ωB97M-V/SMD//B3LYP-D4 with no outer waters run on neutral complex [Zr(C3H4O3)(OH)2(H2O)3] in water, distorted pentagonal bipyramidal, singlet, ligand bound by 1 alcohol O and 1 carboxyl O; ligand, in any protonation state: L-lactate finished: Wiberg bond order from Zr to the ligand's alcohol O = 0.78, Wiberg bond order from Zr to the ligand's carboxyl O = 0.44, lowest Wiberg bond order from Zr to hydroxide = 0.74, highest Wiberg bond order from Zr to hydroxide = 0.83, lowest Wiberg bond order from Zr to water = 0.26, highest Wiberg bond order from Zr to water = 0.30